{"formula": "monoclinic Ca3Zn2P4", "sg": "C2/m", "xc": "r2SCAN", "remark": "without LO-TO splitting", "top optical phonon [cm⁻¹]": 429}
{"formula": "rhombohedral La3MoO6", "sg": "R-3", "xc": "r2SCAN+U", "remark": "without LO-TO splitting", "top optical phonon [cm⁻¹]": 565}
{"formula": "hexagonal La3AuGeS7", "sg": "P63", "xc": "r2SCAN", "remark": "without LO-TO splitting", "top optical phonon [cm⁻¹]": 414}
{"formula": "FeSiP3O11", "sg": "R-3c", "xc": "r2SCAN+U", "remark": "without LO-TO splitting", "top optical phonon [cm⁻¹]": 1325}
{"formula": "Rb2AgInCl6 double perovskite", "xc": "r2SCAN+rVV10", "remark": "has imaginary modes; without LO-TO splitting", "top optical phonon [cm⁻¹]": 306}
{"formula": "monoclinic gadolinium orthoborate", "sg": "C2/c", "xc": "r2SCAN", "remark": "without LO-TO splitting", "top optical phonon [cm⁻¹]": 1183}
{"formula": "monoclinic CaMnGe2O6", "sg": "C2/c", "xc": "r2SCAN+U", "remark": "without LO-TO splitting", "top optical phonon [cm⁻¹]": 836}
{"formula": "monoclinic rubidium diuranate", "sg": "P21/c", "xc": "r2SCAN", "remark": "without LO-TO splitting", "top optical phonon [cm⁻¹]": 775}
{"formula": "tetragonal Zr2TiO6", "sg": "P42/mnm", "xc": "r2SCAN", "remark": "without LO-TO splitting", "top optical phonon [cm⁻¹]": 790}
{"formula": "tetragonal La5InSe8", "sg": "I-4", "xc": "r2SCAN+rVV10", "remark": "without LO-TO splitting", "top optical phonon [cm⁻¹]": 173}
{"formula": "orthorhombic NiCu3", "sg": "Cmmm", "xc": "r2SCAN", "remark": "without LO-TO splitting", "top optical phonon [cm⁻¹]": 278}
{"formula": "Y2ZrO5", "sg": "Pnma", "xc": "r2SCAN", "remark": "without LO-TO splitting", "top optical phonon [cm⁻¹]": 660}